| compound | symmetry | case | functional | remark | result |
|---|---|---|---|---|---|
| otherwise clean AlN(10-10) | - | reaction C2H5* + H* → C2H6(g) (recombinative desorption) at two top atoms that face each other across a trough (Al-C2H5 and N-H), cell area 1.23 nm² | r2SCAN+rVV10 | the saddle covers only part of the step; charges from the smooth valence density | net Bader charge of the reacting Al at the TS 2.39 e; net Bader charge of the reacting N at the TS -2.20 e; net Bader charge of the reacting H at the TS 0.35 e; net Bader charge of the reacting C at the TS -0.46 e |
| polar orthorhombic (Pca21) HfO2 with Mg on 6.25% of the cation sites and compensating vacancies on 3.12% of the O sites | - | (111) film at -2% biaxial strain, one quasi-random Hf30Mg2O62 cell, single domain, axis 1 the long one and 3 along the polarization as counted from fluorite | DFT (LDA) | not checked against measurements | elastic modulus C44 82 GPa; elastic modulus C55 90 GPa; elastic modulus C66 113 GPa |
| bare Si0.5Ge0.5(100), with buckled dimers (p(2×2)) | - | O atom (bonded to 2 H, and to Si of the surface) of intact adsorbed H2O, coverage 0.82 per nm² | HSE06 ΔSCF on r2SCAN+rVV10 geometries | not checked against measurements; one random arrangement of the alloy | O 1s core-level shift with respect to O bound to 2 H atoms in gaseous H2O -0.05 eV |
| the reaction Hf(CH3)2* + H* → Hf(CH3)* + CH4* on Si-terminated HfSi(210) (axes b < c < a) | - | - | harmonic transition-state theory on RPBE//rev-vdW-DF2 | the saddle is only one stage's, and another may be higher; DFT didn't follow the whole path | log10 of the reverse rate coefficient in s⁻¹ per surface site at 300 °C, for unit coverages of the reacting species 7.4 |
| SiO2 on the polar faces of GaN | - | Ga atom (bonded to 2 O at 1.78 to 2.04 Å and 2 N at 1.91 to 1.92 Å; 2.0 Å from the defect's centre; 0.7 Å into the GaN from the interface at the Ga face (0001) of GaN) at an N vacancy (charge 0; spin moment 1 μB; 1.3 Å into the GaN from the interface at the Ga face (0001) of GaN) in a stack | HSE06 ΔSCF | atoms' shifts narrowly missed their lab check; one small model of the interface; the mean of any spin-split line; atoms move off their sites | Ga 2p binding energy shift with respect to the same atom without the defect 0.37 eV |
| hydroxylated α-Al2O3 (0001) facet with bridge-bonded OH at a surface concentration of 15.3/nm² | - | Cl atom (in Cl4Ta; bonded to Ta; accepting an H bond from O; one of 4 alike) of the adsorbed product of the step O-H* + TaCl5 → O-TaCl4* + HCl, 0.73 nm⁻² coverage | r2SCAN ΔSCF on r2SCAN+rVV10 geometries | not checked against measurements; the product may have lower forms | core-level Cl 2p3/2 binding-energy shift relative to Cl bonded to Ta in gaseous TaCl5, a mean over 5 such atoms -3.52 eV; Cl 2p3/2 CLS, initial-state component, relative to Cl bonded to Ta in TaCl5(g), 5-atom mean -2.70 eV; ΔEFS(Cl 2p3/2) relative to the mean over 5 Cl atoms bonded to Ta in gaseous TaCl5 -0.82 eV |
| HCOO on Ru(10-15) with preadsorbed ethylbenzene (1.8 molecules/nm²) | - | 1.69 nm² cell, PhEt: ethylbenzene | r2SCAN+rVV10//rev-vdW-DF2 | the same calculation in rev-vdW-DF2 missed its lab check on clean surfaces | E_f [H2O(g)/CH4(g)/H2(g) reference] -0.11 eV |
| uncovered (110) surface of TiO2 with the rutile structure | - | ordered monolayer of the alcohol C10H5F17O (R-OH → RO* + H*, R = 1H,1H,2H,2H-perfluorodecyl, H* on a surface anion) | r2SCAN+rVV10 on rev-vdW-DF2 geometries | not checked against measurements; sensitive to the slab's thickness; a small difference, which magnifies errors; at one density or more, protons moved, so the layer isn't quite the equation's product | reaction energy per additional molecule as coverage goes from 2.61 to 3.49 nm⁻² (negative if favourable) -2.3 eV |
| a-In-Ga-O (cation ratio In:Ga = 1:1) | - | H atom (neighbours Ga at 1.56 Å (which has 3 O), In at 2.24 Å (5 O); nearest O at 2.69 and 2.85 Å) at an O vacancy holding one H (charge -1; as H on metal; the missing O was bonded to 2 In and 1 Ga; nearest metals Ga at 1.9 Å, In at 2.3 Å, In at 2.5 Å, In at 3.6 Å and Ga at 3.7 Å) | LAK on r2SCAN geometries | such values missed their lab check, which had only other elements; a learned potential made the glass; it may ionize in a larger cell; metals trap two of the electrons, and in HSE06 such forms are almost never as stable as charge +1 | NQCC C_Q for ²H 0.085 MHz; quadrupolar asymmetry 0.10 |
| amorphous Si3N4 with 4.3 NH2 and 4.3 NH per nm² | - | etch step (*N)2Si(OH)2 + H2O(g) → (*N)Si(OH)3 + *NH (H2O breaking the Si-N back bond, with a neighbouring group of the surface as the proton's relay; once the site has reacted with 1 H2O), at the Si that starts bonded to O at 1.65, O at 1.66, N at 1.74 and N at 1.74 Å, whose 1.74 Å bond breaks, 1.16 nm² cell | rev-vdW-DF2//r2SCAN+rVV10 | not checked against measurements; one patch of a glass that a learned potential made; one site of one small amorphous model; the surface is metastable, as it has a lower form | binding energy of the reactant to the surface (negative if bound) -0.69 eV; reaction energy at the most favourable site found (product relative to separated reactants) -1.32 eV |
| initially clean Ir(100) after adsorption of 10.2 O atoms per nm² | - | 1.18 nm² supercell | r2SCAN+rVV10 | a rebuilt layer, which a real surface needn't reach | mean Bader charge before modification of surface Ir bonded to 2 O of the added atoms -0.06 e; average Bader charge on surface Ir atoms with 2 added O, after surface modification 0.63 e; initial mean bond distance to back-bonded Ir neighbours, intact bonds, for surface Ir that takes up 2 added O 2.676 Å; mean interatomic distance along intact Ir–Ir back bonds in the modified surface, for surface Ir binding 2 added O 2.755 Å |
| gaseous SeH(NEt2) | - | name: (diethylamido)hydridoselenium | CCSD(T)//ωB97X-D3(BJ) | not checked against measurements | IP_vert 8.87 eV; adiabatic EA (anion relaxes to weakly associated fragments) 0.50 eV; vertical detachment energy (VDE) of the anion as a loosely bound fragment complex 2.55 eV |
| monoclinic HfO2 | P21/c | Sr on Hf's site next to Ti on Hf's site, in its lowest form at each charge | DD-r2SCAN | the pair may not be bound; the supercell may bias an open shell's anisotropy; not checked against measurements | lowest principal value of the elastic dipole tensor for q = -3, EF = E_VBM (positive = expansive) 13.0 eV; intermediate principal double-force moment of the defect (elastic dipole, positive = expansive), charge -3, Fermi level at the top of the valence band 15.9 eV; elastic dipole tensor, max. principal value (q = -3, EF at VBM, > 0 for expansion) 33.6 eV |
| zincblende indium phosphide | F-43m | pair made of O replacing P and Si replacing In, charge 0, Cs symmetry, local vibrational mode: the 8th highest of 8, in a phonon gap | DFT (r2SCAN) | its lab check passed, but had no case like this | ν_harm(¹⁸O) − ν_harm(¹⁶O) for isotopic substitution of the defect O -2.1 cm^-1; change in harmonic wavenumber when the defect's silicon-28 atom is replaced by silicon-30 -2.0 cm^-1 |
| amorphous In-Ga oxide (In:Ga = 2:1) | - | In atom (bonded to 5 O and 1 H; to 7 O without the defect; 2.44 Å from the defect) at an O vacancy holding one H (charge +1; as H on metal; the missing O was bonded to 1 In and 2 Ga; nearest metals Ga at 1.9 Å, Ga at 2.5 Å, In at 2.6 Å, In at 2.9 Å and Ga at 3.6 Å) | DFT (r2SCAN) | such values missed their lab check, which had only other elements; a learned potential made the glass | ¹¹⁵In C_Q 249 MHz; quadrupolar asymmetry 0.69 |
| O interstitial near the Si(110) interface with SiO2 | - | 3.2 Å into the amorphous SiO2 from interface 1, bonded to 2 Si at charge 0, bonded to 1 H + 1 Si at charge -2 | DFT (r2SCAN) | one site in one model; one charge is only metastable; its rebonding leaves an atom further out short of a bond; the same calculation in HSE06 missed its lab check | trap energy ET − EV for the 0/-1 transition, referenced to the Si valence band 1.47 eV |